First-principles data

| crystal | space group | system | method | remark | static dielectric constant |
|---|---|---|---|---|---|
| MgLu$_2$GeO$_6$ | R3 | - | GGA-PBEsol | - | 13.9 |
| Y$_2$Ag$_2$Se$_3$S | Cm | pressurized to 2 GPa | r²SCAN | - | 13.1 |
| ZrGeO$_4$ | Cmmm | biaxial ε$_∥$ = +3%, (001) plane | GGA-PBEsol | - | 30.5 |
| zircon LuVO$_4$ | - | pressurized to 6 GPa | GGA-PBEsol | - | 11.0 |
| YNbO4 | P2/c | - | r2SCAN+D3(BJ) | - | 16.3 |
| GaAlBAs$_3$ | C222$_1$ | - | GGA-PBEsol | doubtful | 13.8 |
| Sc$_2$YAlN$_4$ | P3m1 | - | r²SCAN | - | 13.5 |
| MgAgCl3 | P-31m | +2.4% biaxial strain in the (11-20) plane | r²SCAN | - | 7.3 |